the baddeleyite-type HfO$_2$(010) surface (7.8-Å-thick slab) was studied in RPBE, where its E$_{vac}$ − E$_{VBM}$ equals 3.6 eV. Within DFT (LDA), a sheet of In2TeSe (R3m) (1 layer) (remark: doubtful) is found to have an E$_{vac}$ − E$_{VBM}$ of 5.4 eV. Within DFT-PBEsol, the GeSi$_2$N$_4$(010) surface (P2$_1$/m) (7.4-Å-thick slab) is found to have an E$_{vac}$ − E$_{VBM}$ of 5.8 eV. Within rev-vdW-DF2, a two-dimensional structure of MoW$_2$S$_5$Se (Cm) (2 layers thick) (remark: doubtful) is found to have an E$_{vac}$ − E$_{VBM}$ of 5.6 eV. Within DFT-PBE, Bi$_\text{Pb}$ in a sheet of PbFI (at an equibiaxial in-plane strain of +1.5%, 1 of every 8 replaced) (remark: doubtful) is found to have an E$_{vac}$ − E$_{VBM}$ of 5.2 eV. Within PBE0@PBE, the TaNaO$_3$(11$\bar{2}$0) surface (R3c) (11.0-Å-thick slab) is found to have an E$_{vac}$ − E$_{VBM}$ of 8.1 eV. The (11-20) surface of Al2AsSb (P3m1) (6.3 Å film) was studied in DFT-PBEsol, where its E$_{vac}$ − E$_{VBM}$ equals 5.1 eV. Within PBEsol+D3, the rock-salt LiI(110) surface (12.8-Å-thick slab) is found to have an E$_{vac}$ − E$_{VBM}$ of 5.5 eV. In experiments on LiI (Fm-3m), the ionisation energy is 7.3 eV (photoemission threshold).